Simulation summary

Task: estimate the r²SCAN molecular dynamics result for one impact of a neutral 25 eV Ar atom on GaN(0001), with three Cl for every four top Ga atoms (incident along the normal, aimed at a point 0.1 Å from the highest atom, which is Cl, on a line that passes 0.13 Å from Cl 2.1 Å above the top and 0.40 Å from Ga at the top, slab at 0 K, depths below the host's highest atom, negative above it) (remark: the total energy wasn't well conserved; one trajectory, not a mean).
Answer: E_kin of the projectile at 60.6 fs 2.26 eV, E_kin of the projectile at 79.4 fs 2.34 eV, E_kin of the projectile at 98.4 fs 2.35 eV and E_kin of the projectile at 118 fs 2.35 eV

Task: estimate the r²SCAN molecular dynamics result for one impact of a neutral 5 eV Cl atom on bare (0001) face of Ru (incident along the normal, on a line that passes 0.77 Å from Ru at the top and 1.30 Å from Ru 2.0 Å below the top, slab at 0 K, depths below the host's highest atom, negative above it) (remark: the total energy wasn't well conserved; one trajectory, not a mean).
Answer: E_kin of the projectile at 61 fs 4.71 eV, E_kin of the projectile at 73.5 fs 4.49 eV, E_kin of the projectile at 131.1 fs 3.06 eV, E_kin of the projectile at 190.3 fs 4.11 eV, E_kin of the projectile at 238.2 fs 1.74 eV and E_kin of the projectile at 369 fs 0.64 eV

Task: estimate the r²SCAN molecular dynamics result for one impact of a neutral 5 eV H atom on fluorine-terminated silicon (100) in the 2×1 reconstruction (one F at each end of every dimer) (incident along the normal, aimed at a point 0.1 Å from the highest Si atom, on a line that passes 0.59 Å from F 1.5 Å above the top and 0.10 Å from Si at the top, slab at 0 K, depths below the host's highest atom, negative above it) (remark: the total energy wasn't well conserved; one trajectory, not a mean).
Answer: E_kin of the projectile at 13.9 fs 4.47 eV, E_kin of the projectile at 16.7 fs 1.32 eV, E_kin of the projectile at 30.9 fs 3.44 eV, E_kin of the projectile at 47.2 fs 4.07 eV, E_kin of the projectile at 66.8 fs 3.29 eV and E_kin of the projectile at 86.2 fs 3.00 eV